DFT results

Crystal	Symmetry	System	Functional	Remark	Result
Cu(111) (clean surface)	-	O atom (bonded to H and C) of intact adsorbed acetic acid, at a coverage of 1.14/nm²	r²SCAN on r²SCAN+rVV10 geometries	-	net Bader charge of the oxygen atom in the ground state -1.23 e; final-state Bader charge of O, including the core-hole charge -0.80 e; Bader electrons gained by the adsorbate upon core-hole creation (overestimates the charge transfer) 0.60
thermal atomic layer deposition of CoSi on the Co/Si-terminated (100) surface of CoSi by sequential exposure to Co(tmeda)Cl₂ and SiH₄	-	doses: 10 Pa for 2 s then 100 Pa for 10 s, with 5 s purges, tmeda: tetramethylethylenediamine	a mean-field microkinetic model on optB88-vdW//rev-vdW-DF2 (worse than guessing on published processes)	this model missed its lab check; growth from the precursor alone may be false; the precursor already loosens a ligand as it lands; the model has no sink for the precursor's carbon, so any that stays limits growth; some by-products' volatility is assumed; self-limited growth, off the film's composition	net GPC (Co, 200 °C) 9.1 atoms/nm²; net GPC (Si, 200 °C) 18 atoms/nm²
reaction Ir(cyclo[C(CHCH3)CHCHCHCH])* → Ir* + cyclo[C(CHCH3)CHCHCHCH]* on Ir(111) precovered with 5.8 O per nm²	-	surface cell area 1.03 nm²	harmonic transition-state theory on r²SCAN+rVV10//rev-vdW-DF2	the same calculation in rev-vdW-DF2 missed its lab check on clean surfaces' barriers; the path may rise further; only an estimate, as no saddle converged	log10 of the forward rate coefficient in s⁻¹ at 200 °C -5.1; log10 of the forward rate coefficient in s⁻¹ at 300 °C -2.4; log10 of the forward rate coefficient in s⁻¹ at 400 °C -0.6; base-10 logarithm of the per-site reverse rate constant in s⁻¹ at 300 °C and unit coverages -2.9
tetragonal (P42/nmc) ZrO₂ doped with 6.25 at.% Ce (cation basis)	-	polar-phase (111) in-plane lattice, ε∥ = +2%, this phase in its lowest-energy epitaxial orientation, single quasirandom Zr₃₀Ce₂O₆₄ supercell	PBEsol	not checked against measurements; the tetragonal cell is distorted, and is tetragonal only on average	min(apc, bpc, cpc) 5.122 Å; middle pseudocubic lattice parameter 5.126 Å; longest pseudocubic axis 5.257 Å
nickel monoaluminide (NiAl)	Pm-3m	unsupported (110) film with a thickness of 0.81 nm, made, 4 monolayers	RPBE on rescaled r²SCAN geometries	-	DOS at EF 0.540 states/(eV atom)
isolated neutral N–N diatomic system	-	pair energy minus the sum of the isolated-atom energies, lowest state found	scalar-relativistic LDA	not checked against measurements	pair potential V(r) at r = 0.6 Å 61.02 eV; pair potential V(r) at r = 0.7 Å 22.02 eV; pair potential V(r) at r = 0.8 Å 2.328 eV; pair potential V(r) at r = 0.9 Å -6.991 eV; pair potential V(r) at r = 1 Å -10.76 eV
bare Co(0001) slab	-	reaction Ru(tmm)(CO)3 → Ru(tmm)(CO)2* + CO* (Ru(tmm)(CO)3 = tricarbonyl(trimethylenemethane)ruthenium) at a full inhibitor layer of aniline (bound by aniline → C6H6N* + ½ H2; 2.0 per nm²), less one molecule per cell,, at a gas pressure of 10 Pa, in a 1.47 nm² simulation cell	transition-state theory on optB88-vdW//r²SCAN+rVV10	not checked against measurements; from a constrained structure, not a true saddle; with estimated vibrations	log10 of the site-normalized net reaction rate in s⁻¹ at 150 °C, with competing channels neglected 4.2; log10 of the site-normalized net reaction rate in s⁻¹ at 250 °C, with competing channels neglected 4.2; log10 of the site-normalized net reaction rate in s⁻¹ at 350 °C, with competing channels neglected 4.1
Ga3 Hf3 Nb2	P6₃/mcm	at the r2SCAN equilibrium geometry	LAK	-	average carrier speed at the Fermi level 4.11 ×10⁵ m/s
short-circuited metal-ferroelectric-metal capacitor with (001)-oriented Pca21 Hf₀.₅Zr₀.₅O₂ and IrAl(110) electrodes	-	8 cation layers thick, ordered alloy, CsCl-type IrAl strained to match the film, abrupt interfaces, single domain, polarization relative to cubic fluorite	PBEsol on r²SCAN+rVV10 geometries	the same calculation in HSE06 missed its lab check	Φn (P pointing away from the interface) 1.91 eV; electron injection barrier at the electrode to which the polarization points 1.91 eV; hole SBH at the interface on the tail side of the polarization vector 2.15 eV; hole Schottky barrier height with polarization pointing toward the interface 2.14 eV
dissociation of an isolated VOF₂ molecule into VF₂ and O⁻ upon capture of a free electron	-	-	B2GP-PLYP-D3(BJ)//ωB97X-D3(BJ)	not checked against measurements	thermodynamic energy threshold E_thr at 0 K 4.70 eV
gaseous BMe(OiPr)	-	name: isopropoxo(methyl)boron	ωB97M-V//ωB97X-D3(BJ)	-	contribution of boron 2p atomic orbitals to the molecular orbital that loses an electron on vertical ionization 46 %; contribution of boron 2s atomic orbitals to the molecular orbital that loses an electron on vertical ionization 23 %; contribution of oxygen 2p atomic orbitals to the molecular orbital that loses an electron on vertical ionization 9 %; contribution of hydrogen 1s atomic orbitals to the molecular orbital that loses an electron on vertical ionization 6 %; contribution of carbon 2p atomic orbitals to the molecular orbital that loses an electron on vertical ionization 5 %; fraction of the vertically ionized orbital outside the occupied free-atom shells 9 %
non-crystalline Al₂O₃ with 7.2 surface OH groups per square nanometer	-	reaction Mo(CO)6 → Mo(CO)5* + CO at a full inhibitor layer of butylphosphonic acid (bound by BuPO3H2 + OH* → PC4H10O3* + H2O; 5.4 per nm²), at a gas pressure of 10 Pa, in a 1.11 nm² simulation cell	transition-state theory on HSE06-D3(BJ)//r²SCAN+rVV10	not checked against measurements; a structure isn't fully relaxed; from a constrained structure, not a true saddle; one patch of a glass that a learned potential made; the final products' energy is unknown; the reference layer relaxed to a lower form; the slab has a lower form; with estimated vibrations	log10 of the site-normalized net reaction rate in s⁻¹ at 150 °C, with competing channels neglected -147.7; log10 of the site-normalized net reaction rate in s⁻¹ at 250 °C, with competing channels neglected -119.6; log10 of the site-normalized net reaction rate in s⁻¹ at 350 °C, with competing channels neglected -100.4
the gas-phase ion-pair formation e⁻ + AlH3(NCMe) → AlH2(NCMe)⁺ + H⁻ + e⁻	-	NCMe: acetonitrile	ωB97M-V//ωB97X-D3(BJ)	not checked against measurements	thermodynamic energy threshold E_thr at 0 K 8.02 eV
single Mo atom on suspended single-layer 1H-MoS₂ with one V_S in the top face	-	-	rev-vdW-DF2 on r²SCAN+rVV10 geometries	the same calculation in r2SCAN+rVV10 missed its lab check	binding strength at the deepest site, measured from the isolated atom (positive if bound) 4.24 eV; penetration transition-state energy vs. free atom -0.90 eV; most favourable site energy, adatom on the perfect sheet taken as zero -2.53 eV; energy change from an adatom on the pristine sheet to the transition state for crossing the sheet 0.81 eV
neodymium-doped Hf₀.₅Zr₀.₅O₂, monoclinic P21/c polymorph, 12.5% cation-site substitution, 3.12% of O sites vacant as compensation	-	fully relaxed, single Hf₁₄Zr₁₄Nd₄O₆₂ SQS	r²SCAN	not checked against measurements	average ion-clamped dielectric constant ε∞ 4.61
reaction of adsorbed Ti(CH₃)₂Cl₂ with adsorbed H to form adsorbed Ti(CH₃)Cl₂ and adsorbed CH₄ on the Al-terminated (110) facet of Al₃Ti	-	-	harmonic transition-state theory on optB88-vdW//rev-vdW-DF2	the same calculation in rev-vdW-DF2 missed its lab check on barriers	log₁₀(k1/s⁻¹), forward step, per site with θ = 1 for each adsorbed reactant, T = 200 °C 3.1; log₁₀(k1/s⁻¹), forward step, per site with θ = 1 for each adsorbed reactant, T = 300 °C 4.9; log₁₀(k1/s⁻¹), forward step, per site with θ = 1 for each adsorbed reactant, T = 400 °C 6.2; base-10 logarithm of the per-site reverse rate constant in s⁻¹ at 300 °C and unit coverages 0.5
rutile germanium dioxide	-	carbon-for-germanium substitution (C_Ge)	HSE06	the host's gap may be too narrow	(+4/+3) charge transition level above the VBM 0.44 eV; (+4/+3) charge transition level below the CBM 3.36 eV; (+1/0) charge transition level above the VBM 0.72 eV; (+1/0) charge transition level below the CBM 3.08 eV
amorphous In-Ga-Zn oxide (In:Ga:Zn = 2:1:1)	-	In atom (bonded to 5 O; 4.00 Å from the defect) at interstitial H (charge -1; as a hydroxyl; nearest metals In at 2.5 Å, Zn at 2.5 Å, In at 2.6 Å, In at 2.6 Å and Zn at 2.7 Å)	HSE06 on r²SCAN geometries	such values missed their lab check, which had only other elements; a learned potential made the glass; metals trap two of the electrons, and in HSE06 such forms are almost never as stable as charge +1	nuclear quadrupole interaction constant C_Q(¹¹⁵In) 201 MHz
Ta	Im-3m	Sn migration by the vacancy mechanism, path: the lowest for long-range travel, on Ta's site, paired with a vacancy of Ta	RPBE	a rival form or path lies close; the same calculation in PBEsol missed its lab check	volume of migration, defined as +∂Em/∂p 0.5 Å³; dE_m/dε for in-plane biaxial strain, (110) plane (ε > 0 in tension, min. over orientations) -57 meV/%; dE_m/dε for in-plane biaxial strain, (110) plane (ε > 0 in tension, max. over orientations) 37 meV/%; lowest (signed) strain coefficient of the migration energy among orientations, under uniaxial tension along [100] -8 meV/%; largest (most positive) strain coefficient of the migration energy among orientations, under uniaxial tension along [100] 2 meV/%
4H-silicon carbide	-	complex of a hydrogen interstitial and an oxygen interstitial (Hᵢ–Oᵢ), 4H polytype, charge -1, Cs symmetry, local vibrational mode: the highest of 4, mainly a stretch of Si-H	HSE06 at r²SCAN's lattice	the structure may be metastable in r2SCAN	harmonic frequency 2139 1/cm
gas-phase reaction MoCpEt(CO)3 + NH3 → MoEt(NH2)(CO)3 + CpH	-	-	r²SCAN-D4//PBE0-D3(BJ)	not checked against measurements; the saddle lies below the separated products; the barrier from the reactants' complex may be much higher	one-step enthalpic barrier at 298 K, measured from the isolated reactants 160.7 kJ mol⁻¹
perovskite SrTiO3 with 4 Ba for Sr in 8 formula units	-	one quasi-random cell, (110) film at +2% biaxial strain, space group Cc	PBEsol	not checked against measurements; for one orientation of the dopants	ω_min of the optical phonons at Γ (40-atom cell, nonanalytic term excluded) 80 1/cm; Gamma-point frequency of the top optical branch (40-atom cell, nonanalytic term omitted) 783 1/cm
As dangling bond (backed by one As, one Ga and one In) with added H near the interface of Al2O3 on As-terminated In0.5Ga0.5As(001)	-	0.9 Å below the upper Al₂O₃/As-terminated In₀.₅Ga₀.₅As(001) interface (interface 1), in the In₀.₅Ga₀.₅As	HSE06	one site in one model; the defect moves or rebonds away from this site	total spin magnetization in charge state -1 1 μB; maximum Hirshfeld spin moment on a single atom (As), charge state -1 0.68 μB
gas-phase dissociative ionization e⁻ + AlCl(SMe) → Al(SMe)⁺ + Cl + 2 e⁻	-	-	r²SCAN-D4//ωB97X-D3(BJ)	not checked against measurements	thermodynamic energy threshold E_thr at 0 K 11.66 eV
(Mg, Hf)-codoped w-GaN with Mg on 4.17% and Hf on 4.17% of cation sites	-	fully relaxed, single Ga₄₄Mg₂Hf₂N₄₈ SQS	r²SCAN+rVV10	not checked against measurements	k_t² 2.4 %
I_Se in free-standing monolayer 2H-WSe₂	-	-	HSE06	such sites, shapes and spins missed their lab check	d_min(I–W) in charge state -1 2.96 Å; net Bader charge of I in the -1 charge state -0.36 e
beryllium-doped tetragonal ZrO₂ (space group P42/nmc) with Be on 3.12% of its cation sites and compensating vacancies on 1.56% of its O sites	-	polar-phase (001) in-plane lattice, ε∥ = 0%, this phase in its lowest-energy epitaxial orientation, single quasirandom Zr₃₁BeO₆₃ supercell	r²SCAN	not checked against measurements; the tetragonal cell is distorted, and is tetragonal only on average	min(apc, bpc, cpc) 5.089 Å; middle pseudocubic lattice parameter 5.098 Å; longest pseudocubic axis 5.286 Å
bare W(110) slab	-	reaction Mo(MeCp)(CO)2(NO) → Mo(MeCp)(CO)(NO)* + CO* (Mo(MeCp)(CO)2(NO) = dicarbonyl(methylcyclopentadienyl)(nitrosyl)molybdenum), 1.13 nm² supercell	rev-vdW-DF2//r²SCAN+rVV10	not checked against measurements	ΔE_rxn (separated reactants → adsorbed products) -6.16 eV
the gas-phase dissociative ionization e⁻ + Mo(O)H2 → Mo(O)H⁺ + H + 2 e⁻	-	-	ωB97M-V//ωB97X-D3(BJ)	not checked against measurements	thermodynamic energy threshold E_thr at 0 K 10.84 eV
disordered RuO2 layer on Ru(0001), with 3.8 OH per nm² (a model of ruthenium's native oxide)	-	reaction Hf(NMe2)4 → C8H23HfN4* + H* (by C-H scission; Hf(NMe2)4 = tetrakis(dimethylamido)hafnium), 1.57 nm² cell	optB88-vdW//r²SCAN+rVV10	r2SCAN+rVV10 missed its lab check on barriers; a structure isn't fully relaxed; includes a change of the surface's moments; includes a rearrangement of the surface; its electronic state is in doubt; one patch of a glass that a learned potential made	Ea from the adsorbed state 1.02 eV
polar Pca2₁ phase of HfO₂ with 12.5 cat.% Y and F on 6.25% of anion sites	-	fully relaxed, single Hf₂₈Y₄O₆₀F₄ SQS	r²SCAN	not checked against measurements	average ion-clamped dielectric constant ε∞ 4.49
hcp Ru(11-20) after random deposition of 7.5 F atoms per nm² and a subsequent anneal	-	mean value from 2 model surfaces, 80 Å² per periodic surface cell	r²SCAN	not checked against measurements	k∥-conserving fraction of electron reflection 0.63; fraction of electron reflection that is interband 0.51